Formula; Space group; Functional; Result
BeCs2GeO4; Fddd, No. 70; r²SCAN; distance to the next valence band 0.00 eV
AlBiBa2O6; R-3m, No. 166; r2SCAN shifted to the HSE06 gap; "computed onset above band gap 0.69 eV; onset of direct absorption at 10 per μm 3.54 eV; direct absorption at 589 nm 0.00 per μm; efficiency of an ideal solar cell 0.5 μm thick by direct absorption 4.4 %"